Computed values

compound	system	functional	remark	binding energy Eb of the oxygen 1s level with respect to the vacuum level of the surface without adsorbates (calibrated to one measured line) [eV]	O 1s binding energy shift relative to the substrate peak [eV]	initial-state O 1s chemical shift referenced to the substrate signal [eV]	final-state term of ΔEB(O 1s) relative to the substrate peak [eV]
aminated monoclinic HfO2(001) slab with 3.8 NH2 and 3.8 OH per nm², both in bridge sites	O atom (bonded to O, and to Hf of the surface; accepting an H bond from N) of intact adsorbed O3, coverage 0.95 per nm²	r²SCAN ΔSCF on r²SCAN+rVV10 geometries	its lab check passed, but had no case like this; the surface is metastable, as it has a lower form; at best metastable, as a reacted form is lower; a bond of the surface opens	535.81	1.10	0.48	0.62